Computed values

the tin oxide SnO<sub>2</sub> (P4<sub>2</sub>/mnm, No. 136) (rutile type, shear system (001)[010], other stress components held at zero) was studied in r²SCAN, where its strain normal to the plane (at 21% shear strain) equals -1.1 %, its strain normal to the plane (at 24.5% shear strain) equals -1.6 %, its strain normal to the plane (at 28% shear strain) equals -2.2 %, its strain normal to the plane (at 31.5% shear strain) equals -2.9 %, its strain normal to the plane (at 35% shear strain) equals -3.9 % and its strain normal to the plane (at 35.9% shear strain) equals -4.4 %.
intermetallic PtAl<sub>2</sub> (Fm-3m, No. 225) (fluorite-type, (001)[110] shear at a fixed pressure of 8 GPa, other stresses relaxed, stresses and strains counted from the 8 GPa hydrostatic state) was studied in r²SCAN (remark: past the first instability in r2SCAN), where its strain normal to the plane (at 30.5% shear strain) equals -13.4 %, its strain normal to the plane (at 31.5% shear strain) equals -14.3 % and its strain normal to the plane (at 32.4% shear strain) equals -15.7 %.
Within r²SCAN, the zinc telluride ZnTe (F-43m, No. 216) (shear plane (111), shear direction [1-10], remaining stresses zero) is found to have a strain normal to the plane (at 21% shear strain) of 0.1 %, a strain normal to the plane (at 24.5% shear strain) of -0.1 %, a strain normal to the plane (at 28% shear strain) of -0.3 %, a strain normal to the plane (at 31.5% shear strain) of -0.6 %, a strain normal to the plane (at 35% shear strain) of -0.9 % and a strain normal to the plane (at 38.5% shear strain) of -1.2 %.
Within r²SCAN, the platinum silicide PtSi (Pnma, No. 62) (MnP structure with b < a < c, sheared on the (010) plane in the [100] direction, remaining stresses relaxed to zero) (remark: in r2SCAN the structure is unstable, or nearly so, even before it's strained; the structure may change to another form before the highest stress) is found to have a strain normal to the plane (at 30.6% shear strain) of 1.9 %, a strain normal to the plane (at 31.5% shear strain) of 1.8 %, a strain normal to the plane (at 35% shear strain) of 1.8 %, a strain normal to the plane (at 38.5% shear strain) of 2.6 % and a strain normal to the plane (at 42% shear strain) of 4.1 %.